Compound  System  Theory  Remark  Result
P4/nmm ThOSe(001) on F-43m AlAs(100)  -  r2SCAN+rVV10  -  interface separation energy 0.98 J m-2; closest atomic contact across the interface 2.59 angstrom; interface dipole (ID) -0.45 eV
stack of two Ti5P2Te4 monolayers  -  r2SCAN+rVV10  -  layer-breathing force constant per unit area (K_z) 40.3 GPa/nm; tangential stiffness 13.4 GPa/nm; gap between the layers' outermost nuclei 3.428 angstrom
CuAl/InGaP2(001)  -  r2SCAN  -  interfacial energy 0.69 J m-2
ZrCu5 on Si(111)  -  r2SCAN  -  interfacial energy 0.28 J m-2
GaP(110)/SiGe(110), coincidence cell 2  -  r2SCAN+rVV10  -  interface separation work (W_sep) 1.81 J m-2; minimum atom–atom separation across the interface 2.30 angstrom; interfacial dipole step Δ_dip -0.13 eV
TaSi2(10-10)/Si(001) contact with Ge dopant atoms on interfacial Si sites  1.12×10¹⁴/cm²  r2SCAN  an idealized interface; this method failed its lab check  electron Schottky barrier height 0.42 eV; p-type SBH 0.36 eV
C2/c Al2Ge2O7(100) on P-1 In4Sn3O12(001)  -  r2SCAN+rVV10 with HSE06 band edges  -  VBO (film relative to the substrate) 0.93 eV; CBO (film relative to the substrate) 3.81 eV
PdIn/4H-SiC(000-1)  -  r2SCAN  -  interfacial energy 1.64 J m-2
LaLuO3(100) on top of BaSrTi2O6(100) [perovskite (110)]  -  r2SCAN+rVV10 with HSE06 band edges  -  VBO (film relative to the substrate) -0.32 eV; CBO (film relative to the substrate) 2.93 eV
HfN(100)/AlInN2(010) [wurtzite (10-10)]  -  r2SCAN+rVV10  this method failed a lab check: work of separation  interface separation energy 2.52 J m-2
P-3m1 SrMg2As2(10-11) on I222 Ag2BaSnS4(010)  -  r2SCAN+rVV10 with HSE06 band edges  -  VBO (film relative to the substrate) 0.98 eV; CBO (film relative to the substrate) 1.52 eV
AlGaN2(010)/ZrN(100)  -  r2SCAN+rVV10  an idealized interface; this method failed its lab check  relaxed-ion A/C of the interface -1.5 m²/F; extra SiO₂-equivalent thickness with electronic and lattice screening -0.5 angstrom